Simulation summary

Crystal; Space group; Method; Alloy formation enthalpy from the I4/mmm parent compounds ZrH₂ and HfH₂ [meV/atom]
HfZrH₄; P4/mmm; RPA@r²SCAN; -0.168
Hf₃ZrH₈; I4/mmm; RPA@r²SCAN; -0.713